{"compound": "1T-TaS2", "space_group": "P-3m1", "system": "-2.25% uniaxial strain along [11-20], other dimensions held", "method": "r²SCAN+D3(BJ)", "near-Fermi-level density of states (DOS, window half-width ≈ 0.2 eV) [states/eV per atom]": 0.466, "average electron speed at the Fermi level [10⁵ m/s]": 5.625, "energy relative to the unstrained structure [meV/atom]": 5.865, "stress along the uniaxial loading direction (positive for tension) [GPa]": -4.357}